First-principles data

BeOHF (Ima2)
functional: the learned potential PET-MAD, at its own relaxed structure and not DFT's
average atomic volume calculated with a machine-learning force field (MLFF): 9.56 Å³ per atom
ML-potential formation energy E_form: -2.472 eV/atom
ΔE above competing phases (ML potential): 10 meV/atom